First-principles data

BaCoGa4 (space group Pmma, No. 51), point defect Vac_Ga^{0} (7-fold site), 24-atom supercell, elemental reference states by PBEsol -> defect formation energy 1.47 eV
TiTaNb3 (space group P-1, No. 2), point defect Vac_Ti^{0}, 30-atom supercell, elemental reference states by HSE06 (remark: doubtful: it includes the strain energy of another functional's geometry) -> defect formation energy 3.09 eV
Sc6InS4 (space group P2_1/m, No. 11), point defect In_i^{0}, 44-atom supercell, elemental reference states by MACE-MPA-0 (machine-learned potential) -> defect formation energy 3.16 eV
In7AsSb6 (space group I-4m2, No. 119), point defect Vac_In^{0} (site 2 of 4), 28-atom supercell, elemental reference states by LDA (remark: doubtful: it includes the strain energy of another functional's geometry) -> defect formation energy 2.85 eV
Pt7PdGe2Si6 (space group Pm, No. 6), point defect Vac_Pt^{0} (site 3 of 7), 32-atom supercell, elemental reference states by SevenNet-l3i5 (machine-learned potential) -> defect formation energy 1.50 eV
Ga3AlB4N8 (space group Cm), neutral Ga-on-B antisite (site 2 of 3), 32-atom cell, from the pure elements by rVV10 -> defect formation energy 1.96 eV
Ti6ZnBi (space group Pm-3, No. 200), point defect Zn_Bi^{0}, 32-atom supercell, elemental reference states by optPBE-vdW (remark: doubtful: it includes the strain energy of another functional's geometry) -> defect formation energy -0.43 eV
Ta5WAl2C4 (space group P-3m1, No. 164), point defect Vac_W^{0}, 48-atom supercell, elemental reference states by r2SCAN -> defect formation energy 0.71 eV